r²SCAN gives tetragonal Sr₃BeN₂O (P4/mmm) a mean electron mass of 0.32 electron masses.